{"formula": "α-cristobalite SiO2(101) with a single-silanol density of 4.9 nm⁻²", "case": "band of the Si-O stretch of OH bonded to Si (mixed with the motion of the slab's own bonds; bend of OH bonded to Si; the higher in wavenumber of 2 such; 4 modes per cell) at the reacting site after the step Zn-O-H* + HfCl4 → Zn-O-HfCl3* + HCl (earlier: ZnMe2 binds at O-H and loses Me as CH4, then H2O replaces the grafted group's Me with OH, releasing CH4), slab model with a cell area of 1.6 nm²", "xc": "DFT (PBEsol)", "remark": "not checked against measurements; the product may have lower forms", "absolute IR intensity A per cell (E-field perpendicular to the surface) [km/mol]": 190}